DFT results

With harmonic transition-state theory on rev-vdW-DF2, we obtain for the reaction Ru(hfac)2(CO)2* → Ru(hfac)2(CO)* + CO* on Ru(0001) precovered with 3.8 NH per nm² (1.59 nm² cell, hfac: hexafluoroacetylacetonate) (remark: this method missed its lab check on clean surfaces' barriers; any barrier to entering the layer is left out; may be too fast, as any rise to the separated fragments isn't counted) a common logarithm of the reaction probability per surface collision from the gas phase at 300 °C, layer blocking not included of 0.0.
Calculations on HCOOH(ads) → CHOH(ads) + O(ads) on Mo(110) at a N(CH3)2 precoverage of 2.7 nm⁻² (1.12 nm² cell) with harmonic transition-state theory on r²SCAN+rVV10//rev-vdW-DF2 (remark: the same calculation in rev-vdW-DF2 missed its lab check on clean surfaces' barriers; the barrier may be too high, as the path starts above the reactants' lowest state; any barrier to entering the layer is left out) yield a common logarithm of the reaction probability per surface collision from the gas phase at 300 °C, layer blocking not included of 0.0.
With harmonic transition-state theory on rev-vdW-DF2, we obtain for the elementary step SiH4* → SiH3* + H* on the Rh(111) surface precovered by 2.5 Me-amd nm⁻² (1.57 nm² cell, Me-amd: N,N'-dimethylacetamidinate) (remark: this method missed its lab check on clean surfaces' barriers; the path may rise further; only an estimate, as no saddle converged) a common logarithm of the reaction probability per surface collision from the gas phase at 300 °C, layer blocking not included of -1.9.